Si2H6 on the hfac-covered Ir(111) surface (1.9 hfac nm⁻²), 1.61 nm² cell, hfac: hexafluoroacetylacetonate
functional: RPBE//rev-vdW-DF2
remark: the same calculation in rev-vdW-DF2 missed its lab check on clean surfaces; an adsorbed state may be short-lived; only a state on top of the layer, and a chemisorbed one may have been missed; it may split as it lands
surface binding energy of the adsorbate, Eb (negative if bound): 0.25 eV